Simulation summary

According to DFT (r2SCAN), ZnSn3O4(331) surface (Fm-3m, no. 225) (remark: perhaps lowered by a distortion) has a surface energy per unit area of 0.38 J/m^2.
According to hybrid DFT (HSE06), ordered Ge0.125Si0.875 (P-43m, no. 215) has a lattice thermal conductivity along the most conductive direction at 300 K from the Boltzmann transport equation with HSE06 of 70.88 W/(m·K) and a relative increase in HSE06 κph at T = 300 K with all elements monoisotopic of 11.4 %.
At the hybrid DFT (HSE06) level, La4Sc3AlO12 (P21/c, no. 14) shows a bandgap calculated with spin–orbit coupling (SOC) of 5.89 eV.
According to DFT (r2SCAN), Bi6SeO12 (R-3, no. 148) has a κph,a (300 K, r2SCAN BTE) of 1.37 W/(m·K), a lattice thermal cond. κ_latt ∥ b (T = 300 K, r2SCAN, Boltzmann eq.) of 1.37 W/(m·K), a lattice thermal conductivity along the c axis at 300 K (BTE, r2SCAN) of 2.31 W/(m·K), a phonon mean free path at 50% cumulative lattice thermal conductivity at 300 K (BTE, r2SCAN) of 12.7 nm, an average lattice thermal conductivity κL at 300 K without isotope scattering (Boltzmann transport equation, r2SCAN) of 1.68 W/(m·K) and a r2SCAN BTE 4ph share of heat-carrying phonon scattering at T = 300 K of 12.9 %.
At the DFT (r2SCAN) level, Ta3Co2Ni4Zn3 (P-3m1, no. 164) shows a largest site-resolved magnetic moment of 1.40 Bohr magnetons, a Js of 0.00 T, an abs(P(EF)) of 0.00 % and a min(E_non-FM) − EFM of -49 meV per magnetic atom.
At the hybrid DFT (HSE06) level, AlIrSe3 (R-3, no. 148) shows a theoretical energy band gap of 1.77 eV.
According to r2SCAN+rVV10, AgZn2InSe4(102) surface (I-4, no. 82) has a surface energy per unit area of 0.51 J/m^2.
At the DFT (r2SCAN) level, Ag2CdGeS4 (Pna21, no. 33) shows a volume of 23.1 Å3/atom.
At the r2SCAN, without spin-orbit coupling, over all directions level, HfTa2TeO10 (I-4m2, no. 119) shows an effective mass of electrons of 0.73 m_0.
At the DFT (r2SCAN) level, Na3GaV2O4 (C2/m) shows a volume of 12.4 Å3/atom.
According to AMSET without the carriers' screening of phonons (r2SCAN's bands fitted to HSE06's, with spin-orbit coupling), Au3NbTe4 (P-43m, no. 215) (temperature: 900, bands: hse06, carriers: electrons, doping: 19) has a thermoelectric power from AMSET for 10¹⁹ electrons/cm³ at 900 K of -626 μV/K, an n-type PF_max at 900 K calculated with AMSET of 27.0 μW/(cm K²), a maximum n-type power factor along the best axis at 900 K (AMSET) of 27.0 μW/(cm K²), an AMSET peak σS² along the most favourable axis divided by σS² along the least favourable axis at equal n-type doping and 900 K of 1.0 and a maximum n-type thermoelectric figure of merit at 900 K for an assumed κL of 1.64.
At the r2SCAN+D4 level, PtGeS (Pca21) shows a ΔEf of -0.69 eV per atom.